DFT results

With SevenNet-l3i5 (machine-learned potential), we obtain for the neutral titanium vacancy (V_Ti) in HfN₃Ti₂ (I4/mmm, no. 139) (pure-element reservoirs, 30-atom supercell) a formation energy of 2.78 eV.
With LDA, we obtain for the (100) surface of KNa2AsO4 (I-42m) (5.7 Å film) (remark: doubtful: it includes the strain energy of another functional's geometry) a surface energy of 0.64 J/m2.